Calculated properties

Calculations on Ni3Sb (space group Pmmn) with GGA-PBE yield a net magnetic moment μ of 0.0 μ_B/atom.
With GGA-PBE, we obtain for CaSn2F6 (space group P-1) a net magnetic moment μ of 0.0 μ_B/atom.